DFT results

Within r2SCAN+rVV10, interfacial Mg in the Rh(111)/two-layer graphene coincidence supercell (interfacial area of 0.81 nm² per solute, 13:16 surface-cell matching, rotated 13.9°, strains of -1.6% and -1.6% applied to the graphene) (remark: the same calculation in r2SCAN missed its lab check; an idealized interface, with no sites tried inside the graphene; the host has moments that may be an artifact) is found to have a Rice-Wang change in work of separation per solute atom, solute on the Rh fracture surface (negative if embrittling) of -0.15 eV and a W$_{sep}$(segregated) − W$_{sep}$(clean), solute on the Rh free surface of -0.03 J/m².
In at the [001] Σ13 (510) symmetric tilt grain boundary in fcc Cu (areal solute density 1/0.98 nm⁻²) was studied in PBEsol (remark: only its sign in r2SCAN was checked against measurements), where its ΔW$_{sep}$ per solute atom (Rice-Wang), as-cleaved solute site, negative for embrittlement equals -0.01 eV.
Within r2SCAN, Cr at the Mo(110)/TiN(111) coincidence interface with Ti-terminated TiN (A = 0.98 nm² per solute, coincidence lattice of 14:13 surface meshes, azimuthal rotation 0.8°, TiN strained by 0.2% and -2.7%) (remark: this method missed its lab check; an idealized interface, with no sites tried inside the TiN) is found to have a change in ideal work of separation per segregant atom, Rice-Wang thermodynamic model, segregant on the TiN fracture surface (negative if embrittling) of 0.06 eV and a ΔW$_{sep}$ (solute on the TiN fracture surface) of 0.01 J/m².
Co substituting for Si at the coincidence interface of C54 TiSi2(001) with Si-terminated 3C-SiC(111) (one solute atom per 0.59 nm², matched at 3:7 surface cells, rotated by 10.7°, SiC strained by 1.6% and 1%, with a the shortest axis and c the longest) was studied in RPBE (remark: the same calculation in r2SCAN missed its lab check; an idealized interface, with no sites tried inside the SiC; includes a transfer of charge that parted faces wouldn't have), where its change in ideal work of separation per segregant atom, Rice-Wang thermodynamic model, segregant on the SiC fracture surface (negative if embrittling) equals 1.94 eV.